PBEsol run on hydroxylated (101) face of α-cristobalite SiO2 with 4.9 OH nm⁻² present as single silanols, band of the O-H stretch of hydrogen-bonded OH bonded to Si (the higher in wavenumber of 2 such; one mode per cell) at the reacting site after the step Mg-O-H* + Hf(NMe2)4 → Mg-O-Hf(NMe2)3* + HNMe2 (earlier: MgCp2 binds at O-H and loses Cp as CpH, then H2O replaces the grafted group's Cp with OH, releasing CpH), simulation cell of 1.6 nm² (remark: not checked against measurements; the product may have lower forms; rough, from few k-points) finished: IR intensity per cell summed over both in-plane directions = 850 km/mol